DFT results

r2SCAN predicts that NaAg(NO$_{2}$)$_{2}$ (silver sodium nitrite) in Fdd2 has a highest linear electro-optical (Pockels) coefficient of 5.73 pm/V, a maximum electro-optic figure of merit n³r of 35.0 pm/V and a maximum electro-optic figure of merit n³r/ε (ε along the field) of 8.35 pm/V.